Simulation summary

Th2AuGe3 in Imm2, (103) surface / r2SCAN+rVV10 / surface energy 1.08 J m⁻²
LaSi2 in P6/mmm, (10-11) surface / DFT (PBE) / surface energy 0.66 J m⁻²
cubic BaZrO3 in Pm-3m, (100) surface, another cut / r2SCAN+rVV10 / surface energy 1.58 J m⁻²
KPt2Si2 in #139, (001) surface plane / DFT (PBE) / surface energy 0.35 J m⁻²
Nb2GeSiSb2 in P-4m2, (001) surface / r2SCAN+rVV10 / surface energy 1.17 J m⁻²
B19 AuCd in #51, (001) surface plane / DFT (PBE) / surface energy 0.59 J m⁻²
NiCu2Zn in P4/mmm, (111) surface, no spin / DFT (PBE) / surface energy 1.40 J m⁻²
B2 thorium monotelluride, (100) surface plane / DFT (PBE) / surface energy 0.95 J m⁻²
Cs7Li2Si2O8 in #2, (1-10) surface plane / DFT (PBE) / surface energy 0.07 J m⁻²
tetragonal bismuth oxychloride, (001) surface plane / r2SCAN+D4 / surface energy 0.18 J m⁻²
Sr3Rh4Pb4 in #139, (001) surface plane / DFT (PBE) / surface energy 0.29 J m⁻²
D022 TaPd3 in I4/mmm, (001) surface / r2SCAN+rVV10 / surface energy 2.55 J m⁻²
Th3Rh2B2C3 in I4/mmm, (112) surface / DFT (r2SCAN) / surface energy 1.47 J m⁻²
Ca2AuN in #63, (041) surface plane / DFT (PBE) / surface energy 0.74 J m⁻²
chalcopyrite zinc silicon arsenide, (211) surface plane / r2SCAN+rVV10 / surface energy 1.05 J m⁻²
NaCaAs in #129, (001) surface plane / r2SCAN+rVV10 / surface energy 0.44 J m⁻²
beta-PtO2 in Pnnm, (210) surface / DFT (r2SCAN) (remark: may be polar) / surface energy 1.83 J m⁻²
Rb2Pd2Pt in R-3m, (0001) surface / DFT (r2SCAN) / surface energy 0.08 J m⁻²
AcPt2Si2 in C2/m, (001) surface / DFT (r2SCAN) / surface energy 1.13 J m⁻²
Nb3Ru2CuSn3 in #44, (121) surface plane / DFT (r2SCAN) (remark: may be polar) / surface energy 1.88 J m⁻²
Yb3GeO in Pnma, (121) surface / r2SCAN+rVV10 / surface energy 1.22 J m⁻²
BaAuBi in #216, (100) surface plane / DFT (PBE) / surface energy 0.33 J m⁻²
PdWS2 in P63mc, (10-10) surface / r2SCAN+rVV10 / surface energy 1.53 J m⁻²
CeRe2 in #227, (110) surface plane / DFT (PBE) / surface energy 1.89 J m⁻²